Calculated properties

DFT (r2SCAN) gives Hg2Zn2(SO4)3 (#15) an ion-clamped dielectric constant (r²SCAN) of 3.22.
DFT (r2SCAN) predicts that Li2LuON (#156) has an ion-clamped dielectric constant (r²SCAN) of 4.59.